{"formula": "KBe2BO3F2", "sg": "R32", "case": "neutral Li interstitial, 36-atom cell, from the pure elements", "xc": "SevenNet-l3i5 (machine-learned potential)", "defect formation energy [eV]": -0.55}
{"formula": "AuInTe2", "sg": "R3m", "xc": "BLYP", "remark": "doubtful: it includes the strain energy of another functional's geometry", "energy of formation [eV/atom]": -0.29}
{"formula": "Cd2ZnTe3", "sg": "Cmc21", "case": "(110) surface, 4.4 Å film", "xc": "PBEsol", "ionization energy [eV]": 5.67}
{"formula": "CaGeN2", "sg": "I-42d, no. 122", "xc": "vdW-DF-C09", "energy of formation [eV/atom]": -1.02}